| compound | case | method | remark | principal ²⁹Si hyperfine value (smallest in size) [MHz] | principal ²⁹Si hyperfine value (middle in size) [MHz] | principal ²⁹Si hyperfine value (largest in size) [MHz] |
|---|---|---|---|---|---|---|
| elemental silicon | Cd<sub>Si</sub> defect, charge -1, spin 1/2, about Cs symmetry, nucleus: Si with 4 Si at 2.35 to 2.36 Å, 6.07 Å from the atom with the most spin, mean of 2 alike | HSE06 | sensitive to the k-mesh; the isotropic part lacks core polarization | -6.89 | -7.37 | -17.3 |